Simulation summary

Ba4Zr4O11 [Amm2] by DFT-HSE06 (remark: doubtful) -> theoretical band gap 0.8 eV
Sr2PtAuGa12 [I4/mmm] by HSE03 -> theoretical band gap 0.0 eV
trirutile Ta2VO6, +3% biaxial strain in the (001) plane, other dimensions held by DFT-PBEsol (remark: not the ground state) -> theoretical band gap 0.0 eV
MgLi2GeSe4 [I-42m] by DFT-HSE06 -> theoretical band gap 2.7 eV
NiIn5 [P4/mmm] by WC -> theoretical band gap 0.0 eV
BaPbTi2O6 [Amm2], +2.4% uniaxial strain along [010] by WC -> theoretical band gap 2.4 eV
K2TaBr6 [Fm-3m], -1.2% uniaxial strain along [110] by PBEsol+SOC -> theoretical band gap 0.0 eV
beta-cristobalite-type GeO2 [I-42d] by DFT-PBEsol -> theoretical band gap 3.8 eV; vs observed: GeO2 (rutile, P42/mnm): band gap 4.6 eV
ZrNbSe2Te2 [P3m1] by DFT-HSE06 -> theoretical band gap 0.0 eV
Ru6Cd5P [Immm], at 5 GPa by DFT-r2SCAN -> theoretical band gap 0.0 eV
C2Cl4N3P [Cmcm], -0.5% biaxial strain in the (001) plane by HSE06+D3 -> theoretical band gap 4.9 eV
CoNi3 [I4/mmm], on the lattice of PtNi3 by r²SCAN+rVV10 -> theoretical band gap 0.0 eV
Hf2SnS2Se4 [P3m1], at 1 GPa by r²SCANh -> theoretical band gap 1.1 eV
C4H12Br4CuN2 [C2/c], at 12 GPa by HISS -> theoretical band gap 2.2 eV
SiHCl3 [P63], at 2 GPa by TASK -> theoretical band gap 8.0 eV
C14H8S6 [P21/c], at 3 GPa by rVV10 -> theoretical band gap 0.7 eV